First-principles data

the BH₃ adsorbate on the Mo(110) slab with a pre-existing adlayer of 2.3 Cp rings/nm² (A = 1.75 nm²) was studied in optB88-vdW//rev-vdW-DF2 (remark: the same calculation in rev-vdW-DF2 missed its lab check on clean surfaces), where its adsorption energy (negative if bound) equals -3.03 eV.
An In atom (bonded to 4 O; 3.02 Å from the defect) at interstitial H (charge +1; as a hydroxyl; nearest metals In at 2.5 Å, Zn at 2.5 Å, In at 2.6 Å, In at 2.8 Å and In at 3.0 Å) in amorphous 4:1:1 indium-gallium-zinc oxide was studied in DFT (r2SCAN) (remark: not checked against measurements; a learned potential made the glass; without the cell's charged background, about 0.2 eV higher per unit of positive charge; with the core hole its sign may differ), where its initial-state In 1s binding-energy shift (relative to its element's mean in the defect-free film) equals 0.07 eV and its initial-state In 1s binding-energy shift (relative to the same atom without the defect) equals 0.07 eV.